DFT-r2SCAN run on MnIr2Sn (#225) finished: formation energy per atom = -0.33 eV per atom
DFT-PBEsol run on Cu7Ag2 (P-31m) finished: formation energy per atom = 0.09 eV per atom
DFT-PBEsol run on V3Mo2 (R-3m) finished: formation energy per atom = -0.12 eV per atom
SevenNet-l3i5+D3(BJ) (machine-learned potential) run on CO2 (#60) finished: formation energy per atom = -1.31 eV per atom
DFT-PBEsol run on Be2CdZnSe4 (I-42m) finished: formation energy per atom = -0.65 eV per atom
DFT-r2SCAN run on Ca2FeRu3Si2P2 (#45) finished: formation energy per atom = -0.81 eV per atom
SevenNet-0 (machine-learned potential) run on Na2MgZnF6 (#146) finished: formation energy per atom = -2.81 eV per atom
SOGGA run on CdHg4SeTe4 (Imm2) finished: formation energy per atom = -0.16 eV per atom
BEEF-vdW run on BaLaCuS2Se (#63) (remark: doubtful: it includes the strain energy of another functional's geometry) finished: formation energy per atom = -1.77 eV per atom
vdW-DF2 run on Pd3O8 (#148) (remark: doubtful: it includes the strain energy of another functional's geometry) finished: formation energy per atom = -0.30 eV per atom
PET-OMat-S (machine-learned potential) run on LaRu2SiP (I4mm) finished: formation energy per atom = -0.98 eV per atom
DFT-r2SCAN run on ordered Ta0.375Nb0.625N (#156) finished: formation energy per atom = -1.37 eV per atom